First-principles data

crystal  space group  method  result
Zn3Al  Pm-3m, cubic  DFT-r2SCAN  spin polarization P of the electric current (P < 0 for minority spin) 0.00 %; min. plasma freq. over all directions 11.42 eV; ħω_p (largest principal component) 11.42 eV; ρλ 6.3 10⁻¹⁶ Ω m²; resistivity times electron mean free path along the axis where the product is smallest 6.3 10⁻¹⁶ Ω m²; resistivity scaling figure of merit ρ0 × λ (worst axis) 6.3 10⁻¹⁶ Ω m²
Zr5Sn3S  P6_3/mcm, hexagonal  DFT-r2SCAN  spin polarization P of the electric current (P < 0 for minority spin) 0.00 %; min. plasma freq. over all directions 2.02 eV; ħω_p (largest principal component) 3.09 eV; ρλ 32.3 10⁻¹⁶ Ω m²; resistivity times electron mean free path along the axis where the product is smallest 20.7 10⁻¹⁶ Ω m²; resistivity scaling figure of merit ρ0 × λ (worst axis) 44.9 10⁻¹⁶ Ω m²
aurostibite (AuSb2)  -  DFT-r2SCAN  spin polarization P of the electric current (P < 0 for minority spin) 0.00 %; min. plasma freq. over all directions 4.88 eV; ħω_p (largest principal component) 4.88 eV; ρλ 16.8 10⁻¹⁶ Ω m²; resistivity times electron mean free path along the axis where the product is smallest 16.8 10⁻¹⁶ Ω m²; resistivity scaling figure of merit ρ0 × λ (worst axis) 16.8 10⁻¹⁶ Ω m²
KSr3Ti2Ta2O12  P-4m2  DFT-r2SCAN  spin polarization P of the electric current (P < 0 for minority spin) 0.00 %; min. plasma freq. over all directions 2.57 eV; ħω_p (largest principal component) 2.61 eV; ρλ 29.8 10⁻¹⁶ Ω m²; resistivity times electron mean free path along the axis where the product is smallest 29.8 10⁻¹⁶ Ω m²; resistivity scaling figure of merit ρ0 × λ (worst axis) 29.8 10⁻¹⁶ Ω m²
Rb6Ba2Pd  P-3m1, trigonal  r2SCAN+rVV10  spin polarization P of the electric current (P < 0 for minority spin) 0.00 %; rms electron velocity at the Fermi level 6.23 10⁵ m/s; min. plasma freq. over all directions 2.64 eV; ρλ 30.4 10⁻¹⁶ Ω m²; resistivity times electron mean free path along the axis where the product is smallest 26.4 10⁻¹⁶ Ω m²; resistivity scaling figure of merit ρ0 × λ (worst axis) 43.4 10⁻¹⁶ Ω m²
Sc3SiCl3  I4_132, cubic  DFT-r2SCAN  spin polarization P of the electric current (P < 0 for minority spin) 0.00 %; min. plasma freq. over all directions 1.86 eV; ħω_p (largest principal component) 1.86 eV; ρλ 42.0 10⁻¹⁶ Ω m²; resistivity times electron mean free path along the axis where the product is smallest 42.0 10⁻¹⁶ Ω m²; resistivity scaling figure of merit ρ0 × λ (worst axis) 42.0 10⁻¹⁶ Ω m²
Pd4SnAs  Pnma  DFT-r2SCAN  spin polarization P of the electric current (P < 0 for minority spin) 0.00 %; min. plasma freq. over all directions 3.45 eV; ħω_p (largest principal component) 3.89 eV; ρλ 21.5 10⁻¹⁶ Ω m²; resistivity times electron mean free path along the axis where the product is smallest 19.0 10⁻¹⁶ Ω m²; resistivity scaling figure of merit ρ0 × λ (worst axis) 23.4 10⁻¹⁶ Ω m²
Sn2SbAs3  Imm2  r2SCAN+rVV10  spin polarization P of the electric current (P < 0 for minority spin) 0.00 %; rms electron velocity at the Fermi level 11.93 10⁵ m/s; min. plasma freq. over all directions 2.63 eV; ρλ 12.6 10⁻¹⁶ Ω m²; resistivity times electron mean free path along the axis where the product is smallest 8.9 10⁻¹⁶ Ω m²; resistivity scaling figure of merit ρ0 × λ (worst axis) 73.1 10⁻¹⁶ Ω m²